Computed values

* (111) surface of iridium with 25% of its fcc hollows occupied by oxygen in a 2×2 superstructure, surface Ir atom (bonded to 9 Ir, and to Cl of the adsorbate; 1.2 Å below the adsorbate-free surface's top heavy atom; one of 3 alike) beside reacted Cl2 (split into 2 × Cl (on Ir)), coverage 0.98 per nm²: RPBE ΔSCF on r²SCAN+rVV10 geometries (remark: other products may be lower) Fermi-referenced Ir 4f7/2 XPS binding energy calibrated to a single measured peak 60.63 eV, EB(Ir 4f7/2) − EB(substrate Ir 4f7/2) -0.17 eV